DFT results

WCl6 adsorbed on hydroxylated monoclinic ZrO2(-111), with 4.5 bridging OH per nm², coverage 0.75 per nm², intact | HSE06-D3//r2SCAN+rVV10 (remark: not checked against measurements; at best metastable, as a reacted form is lower in r2SCAN+rVV10; a bond of the surface opens) | adsorption energy (negative if bound) -2.14 eV
tBuOH adsorbed on bare anatase TiO2(101), coverage 0.86 per nm², intact | RPBE-D3//r2SCAN+rVV10 | adsorption energy (negative if bound) -1.07 eV